r²SCAN run on V3Mo3Si2 [R32, no. 155], (01-12)-oriented surface finished: surface formation energy = 2.9 J m⁻²
r²SCAN run on HfTi2N [C2/m], (201) surface finished: surface formation energy = 2.1 J m⁻²
r²SCAN run on D024 TiNi3, (0001)-oriented surface, NM calculation finished: surface formation energy = 2.4 J m⁻²
r²SCAN run on Tl2Cu2SnTe4 [Fmm2, no. 42], (010)-oriented surface finished: surface formation energy = 0.2 J m⁻²
r2SCAN+rVV10 run on RhPt3Bi8 [P2/m], (110) surface finished: surface formation energy = 0.8 J m⁻²
r²SCAN run on BaZr2O5 [Cmcm, no. 63], (010)-oriented surface finished: surface formation energy = 0.8 J m⁻²
r2SCAN+rVV10 run on AgZn2AlSe4 [I-42m, no. 121], (110)-oriented surface finished: surface formation energy = 0.6 J m⁻²
r²SCAN run on aluminate sodalite Ca4Al6O12Te, (110)-oriented surface (remark: may be polar) finished: surface formation energy = 1.4 J m⁻²
r2SCAN+rVV10 run on Tl3S2 [Pm, no. 6], (10-1)-oriented surface finished: surface formation energy = 0.3 J m⁻²
r2SCAN+rVV10 run on Na3HgF6 [R3, no. 146], (10-17)-oriented surface finished: surface formation energy = 0.4 J m⁻²
r²SCAN run on Ti5As3 [Pnma, no. 62], (100)-oriented surface finished: surface formation energy = 1.5 J m⁻²
r²SCAN run on Ti4Ir3 [P-1, no. 2], (010)-oriented surface finished: surface formation energy = 2.0 J m⁻²
r²SCAN run on Sc2MgGe2 [P4/mbm, no. 127], (100)-oriented surface finished: surface formation energy = 1.3 J m⁻²
r²SCAN run on lutetium(III) telluride [Fddd, no. 70], (001)-oriented surface finished: surface formation energy = 0.4 J m⁻²
r²SCAN run on sodium erbium fluoride [I41/amd, no. 141], (213)-oriented surface finished: surface formation energy = 0.6 J m⁻²
r²SCAN run on InZr3N2 [P63/mmc], (10-11) surface finished: surface formation energy = 1.7 J m⁻²
r²SCAN run on Fe5Ge2 [C2/m, no. 12], (112)-oriented surface finished: surface formation energy = 1.4 J m⁻²
r²SCAN run on Cr5Se6S2 [P-3m1], (02-21) surface finished: surface formation energy = 0.6 J m⁻²
r²SCAN run on Ba2YInTe5 [Cmc21], (113) surface (remark: may be polar) finished: surface formation energy = 0.4 J m⁻²
r2SCAN+rVV10 run on Mg2CdTe3 [Cc, no. 9], (101)-oriented surface finished: surface formation energy = 0.4 J m⁻²
r²SCAN run on ZnGa2GeN4 [I-42m, no. 121], (103)-oriented surface finished: surface formation energy = 2.4 J m⁻²
r²SCAN run on CuZnGaTe3 [Cm, no. 8], (100)-oriented surface (remark: may be polar) finished: surface formation energy = 0.4 J m⁻²
r²SCAN run on Pm3Er [P63/mmc], (20-21) surface finished: surface formation energy = 0.9 J m⁻²
r2SCAN+rVV10 run on In3Te2 [R-3m, no. 166], (01-18)-oriented surface finished: surface formation energy = 0.4 J m⁻²